Computed values

[RPBE//rev-vdW-DF2] the reaction CH3O* → CH3* + O* on Al/Co-terminated CoAl(110) (remark: not checked against measurements): reaction energy at infinite separation of the adsorbed species = -0.53 eV
[HSE06+rVV10 on r2SCAN+rVV10 geometries] one vanadium atom on an unsupported, defect-free monolayer of 1H-WSe2 (remark: not checked against measurements; the top is a crossing of two electronic states; assumes that the spin changes freely; a lower state that displaces an atom of the sheet isn't counted): out-of-plane migration barrier through the layer, starting at the deepest site = 1.56 eV
[r²SCAN] wurtzite GaN (No. 186), Al–F complex (Al_Ga–F_i), lowest-energy configuration for each charge state (remark: not checked against measurements): lowest principal elastic dipole moment at charge +1 and E_F = E_v (positive sign: defect expands the lattice) = 7.5 eV, median eigenvalue of P_ij for q = +1 and E_F = E_v (positive = lattice expansion) = 9.4 eV, highest elastic dipole principal value for the defect with charge +1, Fermi level at the top of the valence band (expansion positive) = 18.3 eV
[r2SCAN+rVV10] adsorbed SiH3Cl on the hydroxylated (-111) surface of monoclinic HfO2, with 2.3 terminal and 2.3 bridging OH groups per nm², molecular adsorption, coverage 0.76 nm⁻² (remark: partly dissociated, with a bond stretched by over 18%; at best metastable, as a reacted form is lower in r2SCAN+rVV10): sum of the net atomic Bader charges over the adsorbate = 0.14 e, ΔE_vac on adsorption = 0.19 eV